| Crystal | Case | Theory | Remark | C_Q (e²qQ/h) of ⁷¹Ga [MHz] | Quadrupolar asymmetry parameter ηQ |
|---|---|---|---|---|---|
| low-density non-crystalline InGaZnO4 (mass density 5.24 g/cm³) | Ga atom (bonded to 4 O; 2.92 Å from the defect) at interstitial H (charge -1; as H on metal; nearest metals Ga at 1.6 Å, In at 2.7 Å, Ga at 2.7 Å, Ga at 2.9 Å and Zn at 2.9 Å) | DFT (r2SCAN) | such values missed their lab check; a learned potential made the glass; usually not the lowest form at this charge | 20.3 | 0.40 |